Calculated properties

r2SCAN predicts that Cu2GeO3 (No. 44) has a states at the Fermi level of 0.017 per eV per atom.

r2SCAN gives Sr3Pt2Zn3 (Cmcm) a states at the Fermi level of 0.51 per eV per atom.

r2SCAN predicts that Sr3Pd5Al6 (No. 59) has a states at the Fermi level of 0.48 per eV per atom.

r2SCAN gives NbCo4Ir (No. 216) a states at the Fermi level of 0.81 per eV per atom.